Computed values

| Formula | System | Method | Remark | Defect level (+1/0) measured from the valence band edge of monoclinic HfO$_{2}$ [eV] |
|---|---|---|---|---|
| O vacancy with 2 N in place of 2 O beside it near the interface of monoclinic HfO2(001) on amorphous SiO2 | 0.7 Å from interface 1 in m-HfO$_{2}$ | r²SCAN | one site in one model; a metastable level in HSE06; the same calculation in HSE06 missed its lab check | 1.39 |